Computed values

Formula	System	Theory	Remark	Result
monoclinic HfO2	complex of an O vacancy and Al incorporated on the Hf sublattice, q = -1, 4-fold coordinated O site, host O–Hf bond lengths 2.14–2.25 Å	r2SCAN meta-GGA	the vacancy's electrons may be shared out unevenly	2-atom average of the O net atomic charge (Bader) at 2.0 Å from the defect center -1.46 e; 2-atom average of the O net atomic charge (Bader) at 2.2 Å from the defect center -1.40 e; Bader effective charge of an individual Hf atom at a distance of 2.6 Å from the defect center 2.08 e; Bader effective charge of an individual Hf atom at a distance of 2.7 Å from the defect center 2.38 e; Bader effective charge of an individual Hf atom at a distance of 3.0 Å from the defect center 2.30 e; q_Bader(O) for one atom 3.0 Å from the defect center (lower of 2 distinct values at this distance) -1.42 e
α-cristobalite SiO2(101) with 4.9 single silanols per nm²	surface O atom (bonded to H and Si, and to Hf of the adsorbate; donating an H bond to O; level with the adsorbate-free surface's top heavy atom) beside the adsorbed product of the step O-Hf(NEtMe)3* + N2H4 → O-Hf(NEtMe)2(NHNH2)* + HNEtMe (earlier: Hf(NEtMe)4 binds at O-H and loses NEtMe as HNEtMe), coverage 0.61 per nm²	r2SCAN on r2SCAN+rVV10 geometries	the product may have lower forms	ground-state partial charge on O from Bader analysis -1.49 e; QTAIM charge of O in the presence of the core hole, including the hole's charge -0.91 e
alpha-Al2O3	complex of an O vacancy and La incorporated on the Al sublattice, charge 0, atom: O with 3 Al at 1.83 to 1.92 Å and 1 La at 2.58 Å, 2.6 Å from the defect	r2SCAN meta-GGA	the vacancy's electrons may be shared out unevenly	ground-state q_Bader(O) -1.63 e; change in O Bader charge relative to the perfect crystal 0.04 e